rhombohedral ClLi4N in R-3m, (0001) biaxial strain, ε = -0.5%; DFT-PBEsol (remark: without LO-TO splitting); highest Γ-point phonon frequency: 616 cm⁻¹